Simulation summary

CuPt [P4/mmm] by PBEsol (remark: doubtful) -> density of states within about 0.4 eV of the Fermi level 0.831 states/eV per atom
tetragonal CdLi2P2Zn [P-4m2] by HSE06@PBE -> calculated band gap 1.7 eV
orthorhombic Al2Ti [Cmcm], neutral point defect V_Al (next to 6 Al and 6 Ti), supercell of 36 atoms by PBEsol -> density of states within about 0.4 eV of the Fermi level 0.719 states/eV per atom
orthorhombic BrGe2N [Pmn21] by LDA -> mean electron mass 0.47 electron masses
monoclinic O2Si(010) surface [Cc], film 8.8 angstroms in thickness by RPBE -> ionization potential 6.1 eV [expt.: O2Si (amorphous): ionisation energy = 9.4 eV]
orthorhombic ordered W0.6Mo0.4 [Fmmm], point defect Nb_W (next to 2 Mo and 6 W), 16.7% Nb-doped by r2SCAN -> lattice constant a 3.172 Å, lattice constant b 4.491 Å, lattice constant c 22.44 Å, mean distance from the doped site to its 8 nearest neighbours 2.766 Å, change in volume per atom 1.148 %
monoclinic AlInSTe [C2] by PBE -> energy of formation -0.4 eV per atom
orthorhombic Cu2NiSn(001) surface [Cmcm], film 8.7 angstroms in thickness by MACE-MPA-0 (machine-learned potential) -> surface energy 1.0 J/m²
2H-CSi, neutral point defect C_Si, 36-atom supercell, Si-rich conditions by PET-OMat-S (machine-learned potential) -> defect formation energy 4.0 eV
CaCuP [P63/mmc], neutral P vacancy, 24-atom cell by PBEsol -> density of states within about 0.4 eV of the Fermi level 0.333 states/eV per atom
NiCuAl [I4mm], (110) surface, 10.3 Å film by LDA -> work function 4.9 eV
orthorhombic NbNi3(100) surface [Pmmn], film 4.2 angstroms in thickness by PBEsol -> density of states within about 0.2 eV of the Fermi level 0.867 states/eV per atom
1T-S2Ta [P-3m1], 2D slab, 4 monolayers by rev-vdW-DF2 -> calculated band gap 0.0 eV
trigonal CGeSi2 [P3m1] by PBEsol -> density of states within about 0.2 eV of the Fermi level 0.250 states/eV per atom
orthorhombic AlGeNa3Se(010) surface [Ima2], film 6.9 angstroms in thickness by PBEsol -> mean distance to the nearest neighbour 2.775 Å, distance between the film's outermost nuclei 5.201 Å, shortest distance between two atoms 2.550 Å
tetragonal N3Ti2Zr [I4/mmm], neutral point defect V_Ti, supercell of 30 atoms by r2SCAN+SOC -> density of states within about 0.4 eV of the Fermi level 0.274 states/eV per atom